Calculated properties

Q: What does r2SCAN+rVV10 give for a neutral silicon vacancy (site 3 of 5) in PbSi₅C₆ in Pm (24-atom cell, from the pure elements) (remark: doubtful: it includes the strain energy of another functional's geometry)?
A: The energy of formation is 6.45 eV.

Task: estimate the r2SCAN meta-GGA result for a neutral selenium vacancy (site 1 of 2) in ordered CdS₀.₅Se₀.₅ in R3m (32-atom cell, from the pure elements).
Answer: energy of formation 2.99 eV